DFT results

At the HISS level, cubic Mg4HfSnO8 (F-43m) shows a calculated maximum bandgap in the neighbourhood of the Fermi energy of 5.451 eV and a calculated gap between the highest occupied and lowest unoccupied levels of 5.451 eV.
According to hybrid DFT (HSE06), a Bi dopant on a Si site (site 1 of 2) in monoclinic Y2Si2O7 (P2_1/m) (1 out of 8) has a calculated maximum bandgap in the neighbourhood of the Fermi energy of 3.445 eV, a calculated gap between the highest occupied and lowest unoccupied levels of 1.897 eV, a total spin moment m_s of the cell of 1 Bohr magnetons and a largest local spin magnetic moment μ_spin of 0.240 Bohr magnetons.
When Sc2Se3 (Fddd) is measured, the band gap is 2.13 eV. According to DFT (r2SCAN), monoclinic Sc2Se3 (C2/c) has a calculated maximum bandgap in the neighbourhood of the Fermi energy of 0.925 eV and a calculated gap between the highest occupied and lowest unoccupied levels of 0.925 eV.
At the hybrid DFT (HSE06) level, an As dopant on a Te site (site 2 of 3) in monoclinic ordered CdSe0.25Te0.75 (Pc) (1 out of 12) shows a calculated maximum bandgap in the neighbourhood of the Fermi energy of 1.167 eV and a calculated gap between the highest occupied and lowest unoccupied levels of 0.000 eV.
At the hybrid DFT (HSE06) level, tetragonal MgAc2O4 (I4/mmm) shows a calculated maximum bandgap in the neighbourhood of the Fermi energy of 3.863 eV and a calculated gap between the highest occupied and lowest unoccupied levels of 3.863 eV.
According to HSE06+D3(BJ), a neutral vacancy on the Te sublattice (site 6 of 9) in triclinic Sc2Bi3SbTe9 (P1) (30-atom supercell) has a calculated maximum bandgap in the neighbourhood of the Fermi energy of 0.691 eV and a calculated gap between the highest occupied and lowest unoccupied levels of 0.691 eV.
At the hybrid DFT (HSE06) level, Al substituting for Sn in Sn2Ge3Si3 (Amm2) (1 in 8) shows a calculated maximum bandgap in the neighbourhood of the Fermi energy of 0.430 eV and a calculated gap between the highest occupied and lowest unoccupied levels of 0.000 eV.
At the DD-RSH-CAM level, a Sb dopant on a Cd site in triclinic K2BaCd2Te4 (P-1) (1 out of 6) shows a calculated maximum bandgap in the neighbourhood of the Fermi energy of 1.678 eV, a calculated gap between the highest occupied and lowest unoccupied levels of 1.678 eV, a total spin moment m_s of the cell of 1 Bohr magnetons and a largest local spin magnetic moment μ_spin of 0.468 Bohr magnetons.
At the hybrid DFT (HSE06) level, a neutral vacancy on the Se sublattice (site 1 of 3) in a sheet of Hf2Pt3S7Se3 (30-atom supercell) (remark: doubtful) shows a calculated maximum bandgap in the neighbourhood of the Fermi energy of 1.203 eV.
At the hybrid DFT (HSE06) level, a Br dopant on a Te site (site 4 of 5) in orthorhombic ordered Mg0.2Cd0.2Zn0.6Te (Imm2) (with 20% bromine) shows a calculated maximum bandgap in the neighbourhood of the Fermi energy of 1.500 eV and a calculated gap between the highest occupied and lowest unoccupied levels of 0.000 eV.
At the HSEsol level, Gd substituting for La (site 1 of 2) in La2W2O9 (P-1) (1 in 4) shows a calculated maximum bandgap in the neighbourhood of the Fermi energy of 4.352 eV, a calculated gap between the highest occupied and lowest unoccupied levels of 4.352 eV, a total spin moment m_s of the cell of 7 Bohr magnetons and a largest local spin magnetic moment μ_spin of 6.901 Bohr magnetons.
At the hybrid DFT (HSE06) level, monoclinic Hf2MoO6 (C2/m) (remark: doubtful: the cell's symmetry or starting geometry may have kept it from a lower structure) shows a calculated maximum bandgap in the neighbourhood of the Fermi energy of 1.060 eV.
At the DD-RSH-CAM level, monoclinic Gd2GeO5 (P2_1/c) shows a calculated maximum bandgap in the neighbourhood of the Fermi energy of 6.794 eV, a calculated gap between the highest occupied and lowest unoccupied levels of 6.794 eV and a largest local spin magnetic moment μ_spin of 6.983 Bohr magnetons.
At the hybrid DFT (HSE06) level, an O dopant on a Cl site (3-fold site) in rhombohedral Na2Mn3Cl8 (R-3m) (1 out of 16) shows a calculated maximum bandgap in the neighbourhood of the Fermi energy of 3.300 eV, a calculated gap between the highest occupied and lowest unoccupied levels of 0.000 eV, a total spin moment m_s of the cell of 29 Bohr magnetons and a largest local spin magnetic moment μ_spin of 4.557 Bohr magnetons.
According to hybrid DFT (HSE06), neutral F at an interstitial site in orthorhombic B4P3Sb (Amm2) (64-atom supercell) has a calculated maximum bandgap in the neighbourhood of the Fermi energy of 0.588 eV and a calculated gap between the highest occupied and lowest unoccupied levels of 0.000 eV.
As measured, WSe2 (P63/mmc) has a band gap of 1.2 eV (2H, bulk, indirect). According to rev-vdW-DF2, 2H-WSe2 has a calculated maximum bandgap in the neighbourhood of the Fermi energy of 0.983 eV and a calculated gap between the highest occupied and lowest unoccupied levels of 0.983 eV.
At the DFT-PBEsol level, monoclinic Ag2HgBr2I2 (P2) shows a calculated maximum bandgap in the neighbourhood of the Fermi energy of 0.958 eV and a calculated gap between the highest occupied and lowest unoccupied levels of 0.958 eV.
At the hybrid DFT (HSE06) level, cubic Mg3NiO4 (Pm-3m) shows a calculated maximum bandgap in the neighbourhood of the Fermi energy of 5.093 eV, a calculated gap between the highest occupied and lowest unoccupied levels of 5.093 eV and a largest local spin magnetic moment μ_spin of 1.685 Bohr magnetons.
According to HISS, Cs6Li9SBr14 (Cm) (remark: doubtful) has a calculated maximum bandgap in the neighbourhood of the Fermi energy of 3.086 eV.
According to HSE06+D3(BJ), a neutral I-on-Cl antisite defect (1-fold site) in monoclinic ICl (Cm) (32-atom supercell) has a calculated maximum bandgap in the neighbourhood of the Fermi energy of 2.469 eV and a calculated gap between the highest occupied and lowest unoccupied levels of 2.469 eV.
At the mTASK level, a neutral vacancy on the Au sublattice in cubic Au3TaSe4 (P-43m) (32-atom supercell) shows a calculated maximum bandgap in the neighbourhood of the Fermi energy of 1.407 eV and a calculated gap between the highest occupied and lowest unoccupied levels of 0.000 eV.
At the TM level, Mg3BN3 (P63/mmc) shows a calculated maximum bandgap in the neighbourhood of the Fermi energy of 1.467 eV and a calculated gap between the highest occupied and lowest unoccupied levels of 1.467 eV.
At the HSE06+D3(BJ) level, a neutral vacancy on the S sublattice (site 1 of 7) in monoclinic ordered Hf0.75Zr0.25S1.75Se0.25 (Pm) (24-atom supercell) (remark: doubtful) shows a calculated maximum bandgap in the neighbourhood of the Fermi energy of 1.136 eV and a total spin moment m_s of the cell of 0.000 Bohr magnetons.
According to hybrid DFT (HSE06), orthorhombic Sr2ZrO4 (Pbam) has a calculated maximum bandgap in the neighbourhood of the Fermi energy of 5.152 eV and a calculated gap between the highest occupied and lowest unoccupied levels of 5.152 eV.